First-principles data

tetragonal Cu2Mg3O4Cl2 (I4/mmm) by r2SCAN => calculated density 3.75 g/cm3, E_hull (compound itself excluded from the hull) 340 meV/atom, atomization energy per atom 4.07 eV/atom
Ba2LaTaO6 (Cmc21) by r2SCAN => calculated density 5.99 g/cm3, E_hull (compound itself excluded from the hull) 100 meV/atom, atomization energy per atom 6.58 eV/atom